| compound | symmetry | functional | local spin moment on Co [Bohr magnetons] | local spin moment on Mn [Bohr magnetons] | lab value |
|---|---|---|---|---|---|
| Co₂MnGe | Fm3̄m | vdW-DF3-opt2 | 1.03 | 2.94 | ordered moment 0.75 μB (for Co, spin moment, neutron scattering), ordered moment 3.6 μB (L21, for Mn) |